First-principles data

r²SCAN+rVV10 with HSE06 band edges predicts that gallium substituting for cadmium in hexagonal cadmium(II) selenide (chemical potentials referenced to the elemental phases) (remark: not checked against measurements) has a defect formation energy at mid-gap of -0.19 eV and a defect charge state q (E_F at midgap) of 1 e.